Calculated properties

* one Al atom on free-standing monolayer 1H-TaS2 with one S vacancy in the upper face: RPBE on rev-vdW-DF2 geometries (remark: not checked against measurements) through-sheet diffusion barrier from above, starting at the landing site 2.98 eV, through-layer migration barrier for an atom landing on the lower face, relative to its landing site 2.70 eV
* a-InGaZnO4 at a low density of 4.75 g/cm³, O atom (of a hydroxyl; neighbours Zn at 2.03 Å (which has 4 O), Zn at 2.09 Å (4 O), In at 2.15 Å (5 O); H at 0.980 Å; 0.98 Å from the defect) at interstitial H (charge +1; as a hydroxyl; nearest metals Zn at 2.4 Å, In at 2.5 Å, Zn at 2.8 Å, Zn at 2.9 Å and Ga at 3.2 Å): HSE06 on r²SCAN geometries (remark: such values missed their lab check; a learned potential made the glass; includes a lasting rearrangement of the glass) NQCC C_Q for ¹⁷O -5.21 MHz, quadrupole asymmetry parameter η 0.82
* amorphous indium-zinc oxide (1:1 In:Zn), metal with a share of the trapped electrons at interstitial H (charge -1; with two electrons trapped on metals): LAK ΔSCF on r²SCAN geometries (remark: not checked against measurements; a learned potential made the glass; some sites may ionize in a larger cell; most sites include a lasting rearrangement of the glass; most sites are probably less stable than at charge +1) 1σ spread of the Zn 2p core-level binding-energy shift over 6 sites where that atom is Zn 0.24 eV
* NH* dissociation to H* and N* on the Al-terminated Al3Ta(110) surface: r²SCAN+rVV10//rev-vdW-DF2 (remark: not checked against measurements) ΔE_rxn (species adsorbed separately) 1.10 eV
* amorphous In-Ga-Zn oxide (In:Ga:Zn = 1:3:6), O atom (bonded to 1 Ga and 3 Zn; 2.63 Å from the defect) at interstitial H (charge -1; as H on metal; nearest metals Ga at 1.6 Å, Zn at 2.1 Å, In at 2.7 Å, Zn at 3.2 Å and Ga at 3.3 Å): r²SCAN (remark: such values missed their lab check; a learned potential made the glass; usually not the lowest form at this charge; includes a lasting rearrangement of the glass; the sign means little, as η is near 1) NQCC C_Q for ¹⁷O 2.51 MHz, quadrupole asymmetry parameter η 0.95
* B2H6 adsorbate on clean α-quartz SiO2(0001), siloxane-terminated, 0.70 intact molecules per nm²: rev-vdW-DF2//r²SCAN+rVV10 (remark: not checked against measurements) adsorption energy E_ads (negative = exothermic) -0.24 eV
* Ir(111)-(2×2)-O (θ = 1/4, fcc sites), Si atom (in SiH2; bonded to 2 H, and to O and Ir of the surface) of reacted SiH4 (split into SiH2 (on Ir and O) and 2 × H (on Ir)), adsorbate coverage of 0.98 per nm²: PBEsol ΔSCF on r²SCAN+rVV10 geometries (remark: not checked against measurements; other products may be lower) ΔBE(Si 2p3/2) vs. Si bonded to 4 H in gas-phase SiH4, after adding the work function Φ of the adsorbate-free surface -1.33 eV
* polar Pca2₁ HfO2 containing Ba on 9.38% of cation sites together with compensating O-site vacancies on 4.69% of O sites, σ = 0, one Hf29Ba3O61 SQS supercell, coherent polarization reversal with polar/spacer layer exchange: r²SCAN+rVV10 (remark: not checked against measurements; a more distorted form of the stress-free polar phase is lower; includes an atom's hop to another site; another path to the same state is lower) ferroelectric switching barrier 71.8 meV per formula unit